First-principles data

cubic Zr6ZnSn [No. 225]
functional: r2SCAN
remark: the crystal is unstable
exothermicity of the H2 uptake reaction: 1.98 eV per molecule